Computed values

Task: estimate the r²SCAN+rVV10 result for the reaction Mo(CO)6 → Mo(CO)5* + CO at a full inhibitor layer of ethanethiol (bound by EtSH + OH* → C2H5S* + H2O; 4.5 per nm²) on amorphous Al2O3 with 7.2 OH per nm² (1.11 nm² cell) (remark: not checked against measurements; one patch of a glass that a learned potential made; the slab has a lower form).
Answer: energy change of reaction from isolated reactants to adsorbed products 1.98 eV and reaction energy including product desorption, relative to the separated reactants 2.02 eV

Task: estimate the rev-vdW-DF2 on r²SCAN+rVV10 geometries result for the reaction Si-N + HCl → Si-Cl + H-N of one molecule with one Si-N bond in amorphous SiOCN (hydrogen content 11 at.%, cell composition Si$_{40}$O$_{40}$N$_{18}$C$_{10}$H$_{14}$) (lowest found in a search over such bonds) (remark: the same calculation in r2SCAN+rVV10 missed its lab check on reaction energies; the glass is a bond-switching model).
Answer: reaction energy ΔE referenced to the isolated molecule and the bare glass, negative if favorable -0.91 eV

Q: What does PBE0-D3(BJ) on r²SCAN+rVV10 geometries give for the reaction Si-N + NH3 → Si-NH2 + H-N of one molecule with one Si-N bond in amorphous Si4O5N2 (at one 1.84 Å bond picked for a low transition state and for a low product, with the attacked Si bonded to 3 O and 1 N, and the leaving N to 3 Si at angles of 110° and 142° to the bond) (remark: the same calculation in r2SCAN+rVV10 missed its lab check on reaction energies; a learned potential made the glass; the molecule falls apart with no barrier)?
A: The reaction energy ΔE referenced to the isolated molecule and the bare glass, negative if favorable is -2.00 eV.

Q: What does r²SCAN+rVV10//rev-vdW-DF2 give for NH$_{3}$* + Cl* → NH$_{2}$* + HCl* on the Mo/N-terminated β-Mo$_{2}$N(001) surface (remark: not checked against measurements; the program warned about an electronic state)?
A: The reaction energy at infinite separation of the adsorbed species is 1.84 eV.

Task: estimate the optB88-vdW//r²SCAN+rVV10 result for the reaction Hf(NMe2)4 → Hf(NMe2)3* + NMe2* (Hf(NMe2)4 = tetrakis(dimethylamido)hafnium) at a full inhibitor layer of ethanol (bound by EtOH → C2H5O* + ½ H2; 5.7 per nm²), less one molecule per cell, on bare Ru(0001) (1.57 nm² cell) (remark: not checked against measurements; a product has no bond to the surface, and might desorb; the inhibitors move aside, over an unknown barrier).
Answer: energy change of reaction from isolated reactants to adsorbed products -0.84 eV

Task: estimate the RPBE//r²SCAN+rVV10 result for the reaction SiH2Cl2(g) → SiHCl2* + H* (dissociative adsorption) at neighbouring atoms of two dimers in one row (bare Ge and bare Ge) on clean silicon (001) surface with a 2×1 reconstruction (2.36 nm² cell) (remark: not checked against measurements; a state with two lone dangling bonds may have a lower, spin-polarized form).
Answer: energy of the product relative to the separated reactants -0.56 eV

Q: What does optB88-vdW//rev-vdW-DF2 give for the reaction Ni(CH3CH(CH2)CH3)Cl* + H* → NiCl* + CH3CH(CH3)CH3* on Al/Ni-terminated NiAl(110) (remark: this method puts whole depositions too far uphill)?
A: The reaction energy at infinite separation of the adsorbed species is -0.35 eV.

Task: estimate the optB88-vdW//rev-vdW-DF2 result for CH$_{2}$C* → CH$_{2}$* + C* on Si-terminated IrSi(011) (b < a < c setting) (remark: not checked against measurements).
Answer: reaction energy at infinite separation of the adsorbed species 1.29 eV

Q: What does RPBE//rev-vdW-DF2 give for the reaction NCCN* → CCN* + N* on Ir(111) (remark: not checked against measurements)?
A: The reaction energy at infinite separation of the adsorbed species is -1.07 eV.

Q: What does r²SCAN+rVV10 give for the reaction [C2H5O]* + Mo(CO)6 → [C2H5O]Mo(CO)5* + CO at a full inhibitor layer of ethanol (bound by EtOH → C2H5O* + ½ H2; 5.9 per nm²) on pristine Mo(110) (1.54 nm² cell) (remark: not checked against measurements; the separated products may be too high)?
A: The reaction energy including product desorption, relative to the separated reactants is -1.04 eV.

Q: What does rev-vdW-DF2 give for the reaction COOH* → CO* + OH* on Si-terminated tetragonal MoSi2(112) (remark: not checked against measurements)?
A: The reaction energy at infinite separation of the adsorbed species is -0.80 eV.

Task: estimate the r²SCAN+rVV10//rev-vdW-DF2 result for the reaction Al(dmap)(CH3)2* → Al(CH3)2* + dmap* on Al-terminated θ-CuAl2(001) (dmap: 1-dimethylamino-2-propoxide) (remark: this method puts whole depositions too far uphill).
Answer: reaction energy at infinite separation of the adsorbed species 0.09 eV